First-principles data

According to r²SCAN+rVV10, an extra In atom at an interstitial site inside free-standing monolayer InSe (remark: the same atoms are lower as another defect; not checked against measurements) has a binding energy of the free neutral atom to the sheet (positive if bound) of 0.03 eV.

At the HSE06 level, P adatom on free-standing monolayer h-BN (remark: lacks dispersion, which matters here; not checked against measurements) shows a binding energy of the free neutral atom to the sheet (positive if bound) of 0.01 eV.

According to rev-vdW-DF2, fluorine adatom on a free-standing trigonal-prismatic (2H) MoTe2 monolayer (remark: not checked against measurements) has a binding energy of the free neutral atom to the sheet (positive if bound) of 2.55 eV.

At the HSE06 level, selenium adatom on a free-standing trigonal-prismatic (2H) MoS2 monolayer (remark: not checked against measurements) shows a binding energy of the free neutral atom to the sheet (positive if bound) of 1.13 eV.

At the r²SCAN+rVV10 level, Se_i (intralayer) in free-standing monolayer 2H-MoSe2 (remark: the same atoms are lower as another defect; not checked against measurements) shows a binding energy of the free neutral atom to the sheet (positive if bound) of -2.77 eV.

According to rev-vdW-DF2, the oxygen adatom defect on an unsupported 2H-WSe2 monolayer with 2% in-plane biaxial tensile strain (remark: the same atoms are lower as another defect; not checked against measurements) has a binding energy of the free neutral atom to the sheet (positive if bound) of 2.77 eV.

At the rev-vdW-DF2 level, H_i (intralayer) in free-standing monolayer 2H-WS2 (remark: the same atoms are lower as another defect; not checked against measurements) shows a binding energy of the free neutral atom to the sheet (positive if bound) of 0.52 eV.